Simulation summary

With HSE06, we obtain for Ba2SrAlO in P4/mmm a formation enthalpy of -1.11 eV per atom.
With MS2, we obtain for Au3AsSe4 in P-43m (remark: doubtful: it includes the strain energy of another functional's geometry) a formation enthalpy of 0.19 eV per atom.